[PET-OMat-S+D3(BJ) (machine-learned potential)] Ga3NSe3 in P-62m, No. 189, under 1.5 GPa pressure: volume = 24.8 Å³ per atom
[PET-MAD-S 1.6 (machine-learned potential)] Ge2SiC in P-4m2, No. 115, biaxial ε∥ = +1%, (001) plane: volume = 16.6 Å³ per atom
[PW91] Ti5Sn3 in P63/mcm: formation energy = -0.32 eV per atom
[optB88-vdW] alpha-cristobalite GeO2 in P41212, +1% biaxial strain in the (001) plane: calculated smallest direct gap = 3.016 eV; vs experimental value: unstrained GeO2 (rutile, P42/mnm): band gap = 4.6 eV
[DFT (PBEsol)] ordered In0.5Al0.5P0.5As0.5 in Pmm2, No. 25, biaxial ε∥ = -1.5%, (001) plane: volume = 23.7 Å³ per atom
[PBEsol+D3(BJ)] Sb2SSeI2, ultrathin sheet, biaxial strain ε∥ = -3%: electron affinity = 4.11 eV
[SevenNet-l3i5 (machine-learned potential)] NbTiC2 in P4/mmm, No. 123, under biaxial strain of +4.5% in the (001) plane, other dimensions fixed: energy relative to the unstrained cell = 88.47 meV/atom, mean in-plane stress, positive in tension = 25.89 GPa
[SCAN] Mo3PtTe8 in Pmm2, No. 25: density of states within about 0.4 eV of the Fermi level = 0.363 states/eV per atom
[PBE+U] Fe4SbB3O10 in Cm, No. 8: formation energy = -2.08 eV per atom
[GLLB-SC] Hg2ClI in I4mm, +1% uniaxial strain along [110]: calculated smallest direct gap = 3.416 eV
[DFT (PBE)] SnPdAg2 in Pm, No. 6, +1.6% axial strain along [100] at fixed cross-section: mean distance to the nearest neighbour = 2.843 Å, shortest distance from Ag to its first shell of neighbours = 2.874 Å, longest distance from Ag to its first shell of neighbours = 3.244 Å
[rigid-ion Morse (force field)] MnMgO2 in P3m1, No. 156: volume = 13.0 Å³ per atom
[PET-OMat-S (machine-learned potential)] TaTiC2 in P4/mmm, No. 123: formation energy = -0.82 eV per atom
[rSCAN] O3-ScNaO2 in R-3m, No. 166, biaxial ε∥ = +1.5%, (0001) plane: energy relative to the unstrained cell = 5.255 meV/atom, mean in-plane stress, positive in tension = 4.934 GPa
[HSE06@PBE] Sn2GeTe3 in P-3m1, No. 164: calculated band gap = 0.36 eV
[PET-OMat-S (machine-learned potential)] ZnAg in Pm-3m, No. 221, lattice parameters set to HfZn values (remark: without LO-TO splitting): highest zone-center phonon = 104 cm⁻¹